Simulation summary

Q: What does r2SCAN meta-GGA give for CsBr2F [P4/mmm, tetragonal]?
A: The average volume per atom is 33 Å3/atom.

Q: What does SevenNet-l3i5 (machine-learned potential) give for titanium monoaluminide [P-3m1, trigonal] (remark: without LO-TO splitting)?
A: The highest Γ-point phonon frequency is 347 cm⁻¹.

Q: What does MACE-MPA-0 (machine-learned potential) give for In2GaN3 [P-3m1, trigonal] ((0001)-plane biaxial strain: +3%)?
A: The strain energy per atom is 23.20 meV atom⁻¹ and the mean in-plane stress (negative in compression) is 9.791 GPa.

Q: What does r2SCAN meta-GGA give for rock-salt strontium monoxide?
A: The speed of sound (longitudinal, polycrystalline) is 5.907 km s⁻¹, the polycrystalline transverse sound velocity is 3.477 km s⁻¹ and the Debye temperature (elastic) is 443.8 K.
In experiments on SrO (Fm-3m), the longitudinal speed of sound is 5.771 km/s (rock salt, single crystal, 298 K, Hill average from single-crystal constants, ultrasonic pulse), the transverse speed of sound is 3.43 km/s (rock salt, polycrystal) and the Debye temperature is 438.1 K (rock salt, 298 K, from elastic constants, Hill average of single-crystal elastic constants, ultrasonic pulse).

Q: What does SevenNet-l3i5 (machine-learned potential) give for Ir2RhPt [I4/mmm, tetragonal]?
A: The formation energy per atom is 0.0 eV/atom.

Q: What does MS2 give for TiSiC2 [P3m1] (+0.75% uniaxial strain along [11-20]) (remark: doubtful: the k-points may have missed a band edge, or a crossing of bands)?
A: The calculated minimum direct band gap is 1.237 eV.

Q: What does DFT (PBE) give for InAuPdAg [P3m1, trigonal]?
A: The near-Fermi-level density of states (DOS, window half-width ≈ 0.2 eV) is 0.312 states/eV per atom and the avg. Fermi velocity vF is 8.418 10⁵ m/s.

Task: estimate the DFT (PBEsol) result for Sb3AlP4 [P-4m2, tetragonal] (constrained to the In3AlP4 lattice).
Answer: near-Fermi-level density of states (DOS, window half-width ≈ 0.2 eV) 0.440 states/eV per atom